Within r2SCAN meta-GGA, cubic sodium rhenium fluoride NaReF$_6$ (Fm-3m, no. 225) is found to have a ρ of 3.72 g/cc, a formation energy with respect to competing phases of -28 meV atom⁻¹ and an atomization energy per atom of 4.32 eV atom⁻¹.

Within DFT (PBE), Hf2Zr3N6 (C2/m) (compare: mixture) is found to have a PBE-optimized volume of 12.79 Å^3/atom and a formation energy (DFT-PBE) of -1.608 eV atom⁻¹.

cubic Na-Y-Pb compound NaYPb (F-43m, no. 216) was studied in r2SCANh, where its net magnetization equals 0.00 μB per atom.

As measured, K2PtCl4 (P4/mmm) has a density of 3.38 g/cm³. Within r2SCAN+rVV10, dipotassium tetrachloroplatinate (P4/mmm, No. 123) is found to have a ρ of 3.52 g/cc, a formation energy with respect to competing phases of 16 meV atom⁻¹ and an atomization energy per atom of 3.50 eV atom⁻¹.